Computed values

Task: estimate the DFT-r2SCAN result for interstitial Pt in MgZn7Se8 (space group F-43m) (an ordered alloy).
Answer: Bader charge of the Pt atom (defect charge +1) -0.29 e and Bader charge of the Pt atom (defect charge 0) -0.44 e

Q: What does DFT-r2SCAN give for a Pt dopant on a Mg site in ordered Mg₀.₂₅Zn₀.₇₅Se (space group P4̄3m) (atomically ordered alloy)?
A: The Bader charge of the Pt atom (defect charge 0) is 0.10 e, the Bader charge of the Pt atom (defect charge -1) is -0.09 e and the Bader charge of the Pt atom (defect charge -2) is -0.34 e.

Q: What does DFT-r2SCAN give for interstitial Pt in cubic La2O3 (space group Ia-3) (remark: the guest may have taken a host atom's site)?
A: The Bader charge of the Pt atom (defect charge -2) is -1.11 e.